Simulation summary

L10 IrNb by vdW-DF-cx -> density of states within about 0.2 eV of the Fermi level 0.802 states/eV per atom, mean Fermi velocity 6.266 10⁵ m/s, Drude plasma energy (mean over directions) 7.928 eV, Drude plasma energy (in the basal plane) 7.983 eV, Drude plasma energy (along c) 7.818 eV, resistivity times mean free path, ρλ (mean over directions) 5.746 10⁻¹⁶ Ω m²
CuAu-ordered GaAlN2 [P-4m2], -0.5% biaxial strain in the (001) plane by GGA-PBEsol -> bulk modulus 200 GPa
rhombohedral TaNaN2 [R-3m, no. 166] by LDA -> volume 11 Å³/atom
tetragonal AlIn2PSb2 [I-4m2, no. 119] by GGA-PBEsol -> elastic constant C33 77.19 GPa, elastic constant C44 33.67 GPa, Poisson's ratio (Hill average) 0.286, Vickers hardness (empirical estimate) 3.985 GPa, longitudinal speed of sound in a polycrystal 4.210 km/s, transverse speed of sound in a polycrystal 2.304 km/s